With PBEsol, we obtain for Ca-substituted rocksalt MgO (4 Ca_Mg per 16-f.u. cell) (a single unstressed quasi-random cell) (remark: not checked against measurements) an energy relative to 0.75 rock-salt MgO + 0.25 rock-salt CaO of 150.0 meV per formula unit.